First-principles data

- YRhPtAu intermetallic (space group Pmmm): r²SCAN ⟨V_Bader⟩(Y) 12.6 Å3, ⟨V_Bader⟩(Rh) 17.7 Å3, ⟨V_Bader⟩(Pt) 20.1 Å3, ⟨V_Bader⟩(Au) 19.4 Å3